Computed values

With r2SCAN, we obtain for an N dangling bond (backed by two Si) with added OH near the interface of nitrided SiO2 on Si(001) (2.0 Å into the amorphous SiO2 from interface 2) (remark: one site in one model; the site was built around H, so may be tight; a lower structure may be missing; not checked against measurements) an E$_{b}$(OH) relative to the isolated OH radical, E$_{b}$ > 0 if bound, E$_{F}$ = E$_{V}$ of Si of 2.00 eV, an OH binding energy vs. the free radical, positive when bound, E$_{F}$ at Si mid-gap of 1.62 eV and a binding energy (positive if bound) relative to a free OH radical, Fermi level at the CBM of Si of 1.24 eV.
With HISS, we obtain for a Si dangling bond (backed by two Si and one Ge, a centre of the Pb family) with added OH near the interface of SiO2 on Si0.75Ge0.25(001) strained to Si (0.9 Å into the Si0.75Ge0.25 from interface 1) (remark: one site in one model; the site was built around H, so may be tight; a lower structure may be missing; includes a wider rearrangement of the stack; not checked against measurements) an OH-radical binding energy (bound if >0), q = 0 before and after binding of 5.05 eV, an OH dissociation energy to the free OH radical, Fermi level at the valence-band edge of Si$_{0.75}$Ge$_{0.25}$ of 5.05 eV, an energy released on binding a free OH radical, Fermi level at the middle of the Si$_{0.75}$Ge$_{0.25}$ band gap of 5.05 eV and a binding energy (bound if positive) w.r.t. the free OH radical, n-type limit with E$_{F}$ at the CBM of Si$_{0.75}$Ge$_{0.25}$ of 4.76 eV.
Calculations on an As dangling bond (backed by two Ga and one In) with added OH near the interface of Al2O3 on In0.5Ga0.5As(110) (0.6 Å into In$_{0.5}$Ga$_{0.5}$As from interface 1 (top (110) face of In$_{0.5}$Ga$_{0.5}$As, in contact with Al$_{2}$O$_{3}$)) with HSE06 (remark: one site in one model; the defect moves or rebonds away from this site; the site was built around H, so may be tight; a lower structure may be missing; the passivant doesn't stay bonded at the defect; its depth differs with its charge; not checked against measurements) yield an OH-radical binding energy (bound if >0), q = -1 before and after binding of 3.19 eV, an OH dissociation energy to the free OH radical, Fermi level at the valence-band edge of In$_{0.5}$Ga$_{0.5}$As of 3.18 eV, an energy released on binding a free OH radical, Fermi level at the middle of the In$_{0.5}$Ga$_{0.5}$As band gap of 3.34 eV and a binding energy (bound if positive) w.r.t. the free OH radical, n-type limit with E$_{F}$ at the CBM of In$_{0.5}$Ga$_{0.5}$As of 3.60 eV.
With HSE06, we obtain for near-interface Ga dangling bond (N3 backbonds) + OH, Si$_{3}$N$_{4}$ on polar Al$_{0.25}$Ga$_{0.75}$N (interface 1: metal-face Al$_{0.25}$Ga$_{0.75}$N(0001)/Si$_{3}$N$_{4}$, 0.6 Å into Al$_{0.25}$Ga$_{0.75}$N) (remark: one site in one model; the defect moves or rebonds away from this site; the site was built around H, so may be tight; a lower structure may be missing; the passivant also bonds to other atoms; its depth differs with its charge; not checked against measurements) a binding energy (bound if positive) w.r.t. the free OH radical, n-type limit with E$_{F}$ at the CBM of Al$_{0.25}$Ga$_{0.75}$N of 4.08 eV.
Calculations on near-interface Ga dangling bond (N3 backbonds) + OH, Si$_{3}$N$_{4}$ on polar GaN (0.6 Å deep in GaN, interface 1, Ga-face (0001) GaN/Si$_{3}$N$_{4}$) with r2SCAN (remark: one site in one model; the site was built around H, so may be tight; a lower structure may be missing; the passivant also bonds to other atoms; its depth differs with its charge; not checked against measurements) yield an OH-radical binding energy (bound if >0), q = 0 before and after binding of 5.49 eV, an OH dissociation energy to the free OH radical, Fermi level at the valence-band edge of GaN of 3.52 eV and an energy released on binding a free OH radical, Fermi level at the middle of the GaN band gap of 4.70 eV.